[r2SCAN+rVV10] CdBa2AsP (space group Cmc2_1, orthorhombic): distance to the next valence band = 0.17 eV
[r²SCAN] IrRuBaGe2 (space group I-4m2, tetragonal): bulk modulus = 75 GPa
[r²SCAN] CsOsC3O3Cl3 (space group P21/c): mean Bader basin volume (Cs) = 39.6 Å³, mean Bader basin volume (Os) = 14.0 Å³, mean Bader basin volume (C) = 9.6 Å³, mean Bader basin volume (O) = 20.3 Å³, mean Bader basin volume (Cl) = 33.7 Å³
[r²SCAN] Cu3Au-type Mn3Sb: net spin moment (with spin-orbit coupling) = 3.18 μB per formula unit